Computed values

Crystal & Space group & Case & Theory & Volume [Å³/atom] \\
\hline
Hf$_{2}$CoNi$_{2}$Si$_{4}$ & Imm2 & at 6 GPa & PBE & 14.2 \\